Within AM05, NiAs-type vanadium monosulfide (P = 7.5 GPa) is found to have an electronic density of states near the Fermi level (within about 0.2 eV) of 0.658 states/eV per atom and a mean magnitude of the group velocity on the Fermi surface of 4.057 10⁵ m/s.